Calculated properties

orthorhombic NbGaBa2O6 (Pmm2) by r2SCAN meta-GGA (remark: doubtful) → m_h* (harmonic average over directions) 1.459 m_0
tetragonal BaTiO3 (P4mm), -3% biaxial strain in the (100) plane by DFT (PBEsol) (remark: doubtful) → m_h* (harmonic average over directions) 1.119 m_0, E_strained − E_unstrained 20.76 meV per atom
YOCl (Cmme), on the lattice of NdOCl by DFT (PBEsol) (remark: doubtful) → m_h* (harmonic average over directions) 0.916 m_0
monoclinic ZnCd2MgTe4 (Cm) by DFT-LDA → m_h* (harmonic average over directions) 0.191 m_0
M'-YTaO4 (P2/c), +3% biaxial strain in the (100) plane, other dimensions held by DFT (PBEsol) → m_h* (harmonic average over directions) 2.086 m_0, E_strained − E_unstrained 20.43 meV per atom, avg. in-plane stress (+ = tension) 8.531 GPa
tetragonal W2CaBaO8 (I-4) by DFT (PBE) (remark: doubtful) → m_h* (harmonic average over directions) 2.639 m_0
rhombohedral GaSc3N4 (R-3m), on the lattice of Sc3InN4 by DFT-LDA → m_h* (harmonic average over directions) 0.624 m_0
matlockite (PbFCl) (P4/nmm) by r2SCAN meta-GGA (remark: doubtful) → m_h* (harmonic average over directions) 1.491 m_0
Gd2GaAlO6 (R-3) by PBEsol+U → m_h* (harmonic average over directions) 1.041 m_0, maximum spin magnetic moment on a single atom 6.855 μB
orthorhombic AlBN2 (Pmc21), +2% uniaxial strain along [100] by DFT (PBEsol) (remark: doubtful) → m_h* (harmonic average over directions) 0.986 m_0
InBN2 (R3m), at 2.5 GPa by optB88-vdW → m_h* (harmonic average over directions) 0.336 m_0
monoclinic Ga2Al2P3As (Pm), at 2 GPa by DFT (PBEsol) → m_h* (harmonic average over directions) 0.308 m_0
hexagonal GeHfO4 (P-6m2) by DFT (PBE) (remark: doubtful) → m_h* (harmonic average over directions) 2.909 m_0
rhombohedral Zn5SSe4 (R3m) by PBE+D3(BJ) → m_h* (harmonic average over directions) 0.268 m_0
tetragonal TiZrCa2O6 (P4/mmm), on the lattice of Sr2ZrTiO6 by DFT (PBE) (remark: doubtful) → m_h* (harmonic average over directions) 1.490 m_0
kalsilite (AlKSiO4) (P63), -1% biaxial strain in the (11-20) plane by optB88-vdW → m_h* (harmonic average over directions) 1.982 m_0